Calculated properties

Within PBEsol on HSE06 geometries, Mn at the Zn position in ZnO (charge +2, spin 3/2, about Cs symmetry, nucleus: Zn with 4 O at 1.93 to 2.13 Å, 3.32 Å from the atom with the most spin, mean of 2 alike) (remark: the isotropic part lacks core polarization) is found to have an isotropic hyperfine coupling constant of ⁶⁷Zn of 3.41 MHz and an axial component (A∥ − A_iso)/2 of the ⁶⁷Zn hyperfine tensor of 0.29 MHz.